According to harmonic transition-state theory on optB88-vdW//rev-vdW-DF2, the decomposition of adsorbed NO to adsorbed atomic N and O on silicon-terminated IrSi(011) (b < a < c axis convention) (remark: the same calculation in rev-vdW-DF2 missed its lab check on barriers) has a log10(k$_{f}$/s⁻¹) at 200 °C of 8.8, a log10(k$_{f}$/s⁻¹) at 300 °C of 9.6, a log10(k$_{f}$/s⁻¹) at 400 °C of 10.2 and a log10(k$_{rev}$/s⁻¹) at 300 °C, per site at unit coverages of 1.3.
According to DD-PBE0 on HSE06 geometries, Fe on Zr's site in monoclinic ZrO2 (P21/c) (charge +2, spin 3, about C1 symmetry, nucleus: Zr with 7 O at 2.04 to 2.28 Å, 3.13 Å from the atom with the most spin) (remark: hardly checked against measurements for such a metal; the isotropic part lacks core polarization) has an axial hyperfine parameter b of ⁹¹Zr (defined by A∥ = a + 2b) of -0.47 MHz.
According to LDA, Zn and Si co-doped wurtzite GaN (12.5% and 12.5% of cation sites, respectively) (stress-free, Ga$_{36}$Zn$_{6}$Si$_{6}$N$_{48}$ SQS supercell, one configuration) (remark: not checked against measurements) has an ε$_{⊥}$^S (static, E ⊥ c) of 10.15 and an ε$_{∥}$(0) for E ∥ c at fixed strain of 11.20.
According to optB88-vdW//rev-vdW-DF2, cyclo[CH(O)CH$_{2}$CHCHCHCH$_{2}$CH$_{2}$CH]_ad + O_ad → cyclo[CH(O)CH$_{2}$CHCHCHCHCH$_{2}$CH]_ad + OH_ad on the (111) surface of Cu (remark: the same calculation in rev-vdW-DF2 missed its lab check) has an energy barrier measured from the isolated adsorbed reactants of 0.58 eV.
According to rev-vdW-DF2//r2SCAN+rVV10, dimethylbis(methylcyclopentadienyl)hafnium adsorbed on a full inhibitor layer of (dimethylamino)trimethylsilane (bound by SiMe3(NMe2) + H* → SiC3H9* + C2H7N; 2.8 per nm²), less one molecule per cell, on amorphous SiO2 with 4.1 OH per nm² (1.45 nm² cell) (remark: not checked against measurements; one patch of a glass that a learned potential made; the slab has a lower form) has a molecular ΔE$_{ads}$ (negative for binding) of -0.80 eV.
According to r2SCAN-D4//PBE0-D3(BJ), the gas-phase reaction SnH2(NH3) → SnH2 + NH3 (remark: not checked against measurements) has an enthalpy of bond dissociation at 298 K of 90.6 kJ/mol.
According to PBE0-D3(BJ) on r2SCAN+rVV10 geometries, one Ar atom in glassy phosphosilicate network of composition Si$_{32}$P$_{4}$O$_{74}$ with 0.125 P atoms per Si (single-cell bottleneck in a ring containing 9 silicon and 9 oxygen atoms, center-to-nearest-atom distance 1.56 Å in the pristine glass, closest approach 2.63 Å between Ar and O) (remark: not checked against measurements; the glass is a bond-switching model) has a permeation energy barrier ΔE$_{perm}$ (top of the easiest pathway through the glass, with the free gas as zero) of 1.56 eV and an E$_{a}$ for diffusion (highest transition state on the easiest route through the glass vs. the most stable site) of 1.81 eV.
At the ωB97M-V//ωB97X-D3(BJ) level, the PdF + O⁺ + 2e⁻ channel in the electron ionization of gas-phase PdOF (remark: not checked against measurements) shows a thermodynamic threshold energy at 0 K of 16.30 eV.
According to scalar-relativistic r2SCAN, a neutral Al atom interacting with a neutral Bi atom in vacuum (putative electronic ground state) has a ΔE from the lowest to the next-lowest electronic configuration found at R = 0.25 Å of 0.02 eV, a ΔE from the lowest to the next-lowest electronic configuration found at R = 0.3 Å of 0.03 eV, a ΔE from the lowest to the next-lowest electronic configuration found at R = 0.35 Å of 0.37 eV, a ΔE from the lowest to the next-lowest electronic configuration found at R = 0.4 Å of 0.17 eV, a ΔE from the lowest to the next-lowest electronic configuration found at R = 0.45 Å of 0.32 eV and a ΔE from the lowest to the next-lowest electronic configuration found at R = 0.5 Å of 0.36 eV.
At the harmonic transition-state theory on optB88-vdW//rev-vdW-DF2 level, the conversion of Mo(NH$_{2}$)F$_{5}$* and H* to Mo(NH$_{2}$)F$_{4}$* and HF* on the mixed Mo–N termination of β-Mo$_{2}$N(001) (remark: the same calculation in rev-vdW-DF2 missed its lab check on barriers) shows a log₁₀(k$_{1}$/s⁻¹), forward step, per site with θ = 1 for each adsorbed reactant, T = 200 °C of 0.0, a log₁₀(k$_{1}$/s⁻¹), forward step, per site with θ = 1 for each adsorbed reactant, T = 300 °C of 2.1, a log₁₀(k$_{1}$/s⁻¹), forward step, per site with θ = 1 for each adsorbed reactant, T = 400 °C of 3.6 and a log10(k$_{rev}$/s⁻¹) at 300 °C, per site at unit coverages of -3.1.
According to scalar-relativistic ωB97M-V, a neutral Be atom interacting with a neutral Ge atom in vacuum (lowest-energy electronic solution found, vs. two non-interacting atoms) (remark: not checked against measurements) has an interaction energy at a separation of 0.1 Å of 8995.7 eV, an interaction energy at a separation of 0.125 Å of 6250.5 eV, an interaction energy at a separation of 0.15 Å of 4530.1 eV, an interaction energy at a separation of 0.2 Å of 2574.4 eV, an interaction energy at a separation of 0.25 Å of 1588.5 eV and an interaction energy at a separation of 0.3 Å of 1051.7 eV.
According to transition-state theory on rev-vdW-DF2//r2SCAN+rVV10, bis(ethylcyclopentadienyl)ruthenium adsorbed on a full inhibitor layer of (dimethylamino)trimethylsilane (bound by SiMe3(NMe2) + H* → SiC3H9* + C2H7N; 2.5 per nm²), less one molecule per cell, on OH-terminated amorphous HfO$_{2}$ (6.7 OH nm⁻²) (supercell area 1.19 nm², p$_{gas}$ = 10 Pa) (remark: not checked against measurements; one patch of a glass that a learned potential made; with estimated vibrations) has a lg θ$_{eq}$ for molecular adsorption at 250 °C, with no reactions considered of -6.4.